When CdF8Mg3 [No. 47] is calculated with SevenNet-l3i5+D3(BJ) (machine-learned potential), the lowest optical phonon frequency at Γ (imaginary shown as negative) is 17.01 cm⁻¹. We ran GGA-PBEsol on W2MoSi6 [C222] (-2% biaxial strain in the (001) plane) and found that its lowest optical phonon frequency at Γ (imaginary shown as negative) is 156.4 cm⁻¹. We ran r²SCAN on InGaP2 [P3m1] (-3% biaxial strain in the (0001) plane) and found that its lowest optical phonon frequency at Γ (imaginary shown as negative) is 45.67 cm⁻¹. When Ge2N4TlY [No. 82] is calculated with MACE-MPA-0 (machine-learned potential), the lowest optical phonon frequency at Γ (imaginary shown as negative) is 76.97 cm⁻¹. When InN2Sc [No. 166] ((0001) in-plane biaxial strain of -3.6%) is calculated with GGA-PBEsol, the lowest optical phonon frequency at Γ (imaginary shown as negative) is 142.7 cm⁻¹. When phenacite-type germanium(IV) nitride is calculated with GGA-PBE, the lowest optical phonon frequency at Γ (imaginary shown as negative) is 106.4 cm⁻¹. We ran SevenNet-l3i5 (machine-learned potential) on O3RuSb [No. 161] and found that its lowest optical phonon frequency at Γ (imaginary shown as negative) is 100.9 cm⁻¹. When Al3Ni4Sn [No. 229] is calculated with GGA-PBEsol, the lowest optical phonon frequency at Γ (imaginary shown as negative) is 88.37 cm⁻¹. When rock-salt PbSe [Fm-3m] (-1.6% biaxial strain in the (001) plane) is calculated with r²SCAN, the lowest optical phonon frequency at Γ (imaginary shown as negative) is 26.63 cm⁻¹. We ran GGA-PBEsol on CuInSSe [No. 25] and found that its lowest optical phonon frequency at Γ (imaginary shown as negative) is 53.01 cm⁻¹. We ran GGA-PBEsol on TiHfCSi [R3m] and found that its lowest optical phonon frequency at Γ (imaginary shown as negative) is 166.5 cm⁻¹. We ran PET-OMat-S (machine-learned potential) on NdO5PbV2 [No. 123] and found that its lowest optical phonon frequency at Γ (imaginary shown as negative) is -146.2 cm⁻¹. When AlBAs2 [P-6m2] is calculated with PBE+D3(BJ), the lowest optical phonon frequency at Γ (imaginary shown as negative) is -198.2 cm⁻¹. When In2Sb2Se3Te3 [No. 44] is calculated with PET-MAD-S 1.6 (machine-learned potential), the lowest optical phonon frequency at Γ (imaginary shown as negative) is -69.82 cm⁻¹. We ran MACE-MPA-0 (machine-learned potential) on AuNdNiSi3 [No. 187] and found that its lowest optical phonon frequency at Γ (imaginary shown as negative) is -70.09 cm⁻¹. We ran PBE+D3 on Cd2SSe [No. 156] ((11-20) in-plane biaxial strain of +3%) and found that its lowest optical phonon frequency at Γ (imaginary shown as negative) is 37.02 cm⁻¹.